With r2SCAN, we obtain for an In atom (bonded to 5 O; 3.81 Å from the defect) at an O vacancy with one H 2.6 Å away (charge -1; as H on metal; the missing O was bonded to 1 In, 1 Ga and 1 Zn; the metals nearest to the vacant site are In at 1.5 Å, Ga at 1.6 Å, Ga at 2.6 Å, Ga at 3.5 Å and Ga at 3.6 Å) in amorphous-phase InGaZnO4 (remark: such values missed their lab check, which had only other elements; a learned potential made the glass; the structure isn't a minimum in HSE06; metals trap two of the electrons, and in HSE06 such forms are almost never as stable as charge +1) a ¹¹⁵In C_Q of 272 MHz and an asymmetry η_Q of the quadrupole coupling tensor of 0.41.

With PBEsol, we obtain for S migration by the interstitial mechanism in rutile GeO2 (space group P42/mnm) (path: the lowest for long-range travel along one line, charge +2) (remark: a rival form or path lies close; not checked against measurements) a pressure derivative of the migration barrier, dE_m/dP of 1.5 Å³, a slope of migration energy vs. tensile biaxial strain in the (001) plane of -194 meV/%, a lowest (signed) strain coefficient of the migration energy among orientations, under uniaxial tension along [100] of -68 meV/% and a maximum strain derivative of the migration barrier over orientations, uniaxial stress along [100] (tensile strain positive) of -28 meV/%.

With r²SCAN+rVV10 on rescaled rev-vdW-DF2 geometries, we obtain for a single Pd-for-Si substitution 3.0 Å under the mixed Co–Si termination of CoSi(100) (remark: the same calculation in rev-vdW-DF2 missed its lab check on pure metals; the slab may have a lower magnetic state) a segregation energy relative to the equivalent site 4.4 Å below the surface (negative if this site is favored) of -0.04 eV.

With transition-state theory on rev-vdW-DF2//r²SCAN+rVV10, we obtain for the etch step (*Ge)2(*SiH)Ge• + NF3(g) → (*Ge)2(*SiH)GeF + NF2(g) (the dangling bond taking F from NF3) on (2×1) Si0.5Ge0.5(100) with one hydrogen atom chemisorbed on each atom of the surface dimers (supercell cross-section 1.22 nm²) (remark: r2SCAN+rVV10 missed its lab check on barriers; one random arrangement of the alloy; semilocal DFT tends to lower or remove radicals' barriers) a log10 reaction rate (s⁻¹ per free site, from gas, 1 Torr, 25 °C) of 4.2, a log10 reaction rate (s⁻¹ per free site, from gas, 1 Torr, 250 °C) of 3.8 and a log10 reaction rate (s⁻¹ per free site, from gas, 1 Torr, 600 °C) of 3.8.

Calculations on the reaction Si-O + H2S → Si-SH + H-O of one molecule with one Si-O bond in organosilica glass (SiCOH) with Si:CH3 = 3:1 (model composition Si30C10O55H30) (product of attack on Si with 4 O ligands, at one bond of length 1.62 Å selected for a low TS, leaving O attached to 2 Si at 122° relative to the bond) with r²SCAN+rVV10 (remark: the glass is a bond-switching model) yield a Bader charge on the attacked Si atom of 3.11 e, a partial charge (Bader) on the leaving O of -1.45 e, an atoms-in-molecules (AIM) net charge of the molecule's sulfur of -0.64 e and a transferred-H Bader charge of 0.64 e.

Calculations on SiH3SiH2SiH2/Si-terminated NiSi2(111) with an Cl precoverage of 8.7 nm⁻² (cell cross-section 1.15 nm^2) with rev-vdW-DF2 (remark: the surface itself rearranges; the layer rearranges into a higher form than its reference, and a lower one may exist) yield a nearest-neighbor distance from adsorbate Si to surface Si of 2.39 Å, an intra-adsorbate Si–H bond length of 1.49 Å and a d_max(Si-Si) within the adsorbate of 2.35 Å.

Calculations on an O atom (bonded to 2 Si at 1.61 to 1.63 Å with an angle of 143°; 4.8 Å from the defect's centre; 1.1 Å into the amorphous SiO2 from the Si0.75Ge0.25/SiO2 interface at the channel's upper face) at a Si vacancy with added 3 H (charge 0; spin moment 1 μB; 2.9 Å into the Si0.75Ge0.25 from the Si0.75Ge0.25/SiO2 interface at the channel's upper face) in a stack of HfO2/SiO2 on (001) Si0.75Ge0.25 coherently strained to silicon with HSE06 (remark: one small model of the interface; the alloy is an ordered stand-in) yield an oxygen partial atomic charge (IAO scheme, ground state) of -0.90 e.

Calculations on Ni migration by the vacancy mechanism in rock-salt TaC (space group Fm-3m) (path: the lowest for long-range travel, on Ta's site, paired with a vacancy of Ta) with RPBE (remark: not checked against measurements) yield a migration energy ΔE_m of 3.60 eV.

Calculations on the nearest metal to an H on metal at an O vacancy holding one H (charge +1) in a-In–Ga–Zn–O with cation ratio In:Ga:Zn = 2:1:2 with HSE06 ΔSCF on r²SCAN geometries (remark: not checked against measurements; a learned potential made the glass; without the cell's charged background, about 0.2 eV higher per unit of positive charge; some sites include a lasting rearrangement of the glass) yield a site-averaged Ga 2p CLS (9 Ga sites, site BE minus mean Ga BE in the defect-free film) of 0.34 eV, a minimum Ga 2p core-level binding-energy shift over 9 Ga sites (relative to the Ga mean in the defect-free film) of 0.13 eV, a highest Ga 2p core-level shift among 9 Ga sites, relative to the mean Ga 2p binding energy of the defect-free film of 0.51 eV, a site-averaged In 3d CLS (4 In sites, site BE minus mean In BE in the defect-free film) of 0.07 eV, a minimum In 3d core-level binding-energy shift over 4 In sites (relative to the In mean in the defect-free film) of -0.15 eV and a highest In 3d core-level shift among 4 In sites, relative to the mean In 3d binding energy of the defect-free film of 0.31 eV.

With HSE06, we obtain for a complex of Si replacing Hf and Si replacing Hf (Si(Hf)–Si(Hf)) in Hf1 O4 Zr1 (space group Pc, monoclinic) (polar orthorhombic phase, Hf and Zr in alternate (001) planes, charge -1, spin 1/2, about C1 symmetry, nucleus: Zr with 8 O at 2.15 to 2.62 Å, with the most spin) (remark: hardly checked against measurements for such a metal; this charge is never the stable one; the orbital term is left out, and may be large; the isotropic part lacks core polarization) a b(⁹¹Zr) (axial hf coupling, A∥ = a + 2b) of -20.5 MHz.

Calculations on an O atom (bonded to 4 In; 3.60 Å from the defect) at an O vacancy (charge +2; the missing O was bonded to 1 In and 2 Ga; nearest metals Ga at 2.1 Å, Ga at 2.2 Å, In at 2.3 Å, Ga at 3.2 Å and In at 3.5 Å) in amorphous In-Ga oxide (In:Ga = 2:1) with r2SCAN (remark: such values missed their lab check; a learned potential made the glass) yield a ¹⁷O quadrupole coupling constant (C_Q) of 1.27 MHz and an asymmetry η_Q of the quadrupole coupling tensor of 0.85.

With HSE06, we obtain for Ni replacing Al (Ni(Al)) in Al1 N1 (charge -2, spin 1/2, about Cs symmetry, nucleus: Al with 4 N at 1.82 to 1.93 Å, 3.05 Å from the atom with the most spin) (remark: the isotropic part lacks core polarization) an isotropic ²⁷Al HFCC of -2.54 MHz and a ²⁷Al dipolar hyperfine coupling b (A_∥ = a_iso + 2b) of 0.81 MHz.

With rev-vdW-DF2, we obtain for 4-atom Re nucleus on a substrate-free MoS2 monolayer with one S vacancy for every 16 top S sites (lowest-energy isomer identified, without surface reaction) (remark: the same calculation in r2SCAN+rVV10 missed its lab check; rests on an intact structure that is metastable against reacting with the surface) a ΔE per atom relative to bulk metal of 2.59 eV and a binding energy per atom relative to free atoms (positive = bound) of 5.49 eV.

Calculations on interstitial C next to interstitial C in C (space group Fd-3m) (charge -1, C1 symmetry, local vibrational mode: the 2nd highest of 9 found about its light atoms) with PBEsol at r²SCAN's lattice yield a ν_harm of 1809 cm^-1.

Calculations on F on O's site in a stack of monoclinic HfO2(010) between TiN(001) electrodes with 3.7 more O per nm² (7.4 Å from the electrode's outer plane at interface 1, in the monoclinic HfO2, at a site bonded to 3 Hf, 9.4×10¹³ per cm²) with r2SCAN (remark: one site in one model; the charge is unsure) yield a charge state at the electrode Fermi level of 1 e.

With HSE06, we obtain for O interstitial (O_i) near the interface, o-Hf0.5Zr0.5O2(100) on a-Al2O3 (4.1 Å deep in the amorphous Al2O3 measured from interface #1, number of Al bonds 3 for charge 0 e and 3 for charge -2 e) (remark: one site in one model; a metastable level; its depth differs with its charge; this method missed its lab check) an E_t − E_V (-1/-2, o-Hf0.5Zr0.5O2) of 1.70 eV, a (-1/-2) charge transition level relative to the o-Hf0.5Zr0.5O2 CBM, measured downward of 3.87 eV, an E(-1/-2) − E_V, with E_V of amorphous Al2O3 of 1.21 eV and a (-1/-2) charge transition level below the CBM of amorphous Al2O3 of 4.22 eV.

Calculations on an intermediate in the gas-phase ligand metathesis WOCl4 + In(CH3)3 → WO(CH3)Cl3 + In(CH3)2Cl (singlet state, after bond formation but before bond cleavage) with r²SCAN-D4//ωB97X-D3(BJ) (remark: not checked against measurements) yield a H(298 K) − ΣH(free reactants, 298 K) of -17.1 kJ/mol.

Calculations on Co replacing Al (Co(Al)) in rhombohedral LaAlO3 (space group R-3c, rhombohedral) with r²SCAN with HSE06 band edges (remark: not converged with the cell's size; less sure for a partly filled d or f shell; r2SCAN misplaces the host's 4f levels; the host's gap may be too narrow; this method missed its lab check) yield an E(2+/1+) - E_VBM of 0.62 eV and an E_CBM - E(2+/1+) of 4.70 eV.

With HSE06-D3(BJ)//r²SCAN+rVV10, we obtain for the reaction Si-O-H* + Sn(NMe2)4 → Si-O-Sn(NMe2)3* + HNMe2 (next cycle's ligand exchange; following O-H* + SiCl4 → O-SiCl3* + HCl and then O-SiCl3* + H2O → O-SiCl2(OH)* + HCl and then O-SiCl2(OH)* + H2O → O-SiCl(OH)2* + HCl and then O-SiCl(OH)2* + H2O → O-Si(OH)3* + HCl; the grafted Si is bonded to one O of the surface) on α-cristobalite SiO2(101) with 4.9 single silanols per nm² (1.63 nm² cell) (remark: not checked against measurements) a ΔE_ads of the pre-reaction complex (negative when bound) of -1.49 eV, a ΔE from infinitely separated reactants to infinitely separated products of -1.24 eV, a ΔE_rxn (separated reactants → separated products, best site found) of -1.51 eV, a reaction energy ΔE_r before product desorption, referenced to the separated reactants of -1.89 eV and a desorption energy of the gaseous byproduct of 0.65 eV.

With HSE06 ΔSCF on r²SCAN+rVV10 geometries, we obtain for a C atom (in C6H18N3Ti; bonded to 3 H and N; one of 6 alike) of the adsorbed product of the step O-H* + Ti(NMe2)4 → O-Ti(NMe2)3* + HNMe2 on hydroxylated bixbyite Y2O3(111), with 3.1 bridging OH per nm² (coverage 0.52 per nm²) (remark: its lab check passed, but had no case like this; the product may have lower forms) an E_B(C 1s) (adsorbate-free surface E_vac = 0, calibrated to one experimental line) of 289.85 eV.

With HSE06, we obtain for Pt replacing Cd (Pt(Cd)) in Cd1 Mg3 Te4 (space group P-43m, cubic) (alloy with an ordered atomic arrangement) a nearest-neighbour Pt–Te distance, charge state +1 of 2.65 Å, a displacement of Pt from the lattice site in charge state +1 of 0.02 Å, a nearest-neighbour Pt–Te distance, charge state 0 of 2.65 Å, a displacement of Pt from the lattice site in charge state 0 of 0.26 Å, a nearest-neighbour Pt–Te distance, charge state -1 of 2.68 Å and a displacement of Pt from the lattice site in charge state -1 of 0.04 Å.

With PBE0-D3(BJ)/SMD//B3LYP-D4, we obtain for Si-C bond cleavage of the Si(OH)3-CH2F cluster by the OH⁻ anion in aqueous solution (pristine or plasma-exposed low-k film model) (with 3 extra explicit water molecules and 1 M etchant, via an associative route) (remark: this method missed its lab check; the change with temperature is unreliable) a lg(k/s⁻¹) per bond from Eyring theory at 80 °C and c(etchant) = 1 mol/L of -3.7.

With rev-vdW-DF2, we obtain for solid Zr(C5Me5)2H2 (crystallizing as discrete molecules in P21212, with Z = 8 for the primitive cell) a mass density of 1.303 g cm⁻³, a shortest lattice parameter of 15.291 Å, a second largest of the lattice parameters a, b and c of 15.548 Å and a lattice constant along the longest cell axis of 15.593 Å.

With RPBE//rev-vdW-DF2, we obtain for AlCl3 adsorbed on Al-terminated γ-TiAl(110) precovered with 17.5 Al per nm² (cell cross-section 1.37 nm^2) (remark: the same calculation in rev-vdW-DF2 missed its lab check on clean surfaces) a surface binding energy of the adsorbate, E_b (negative if bound) of -0.74 eV and an adsorption energy difference from the bare surface (positive if weaker) of 0.49 eV.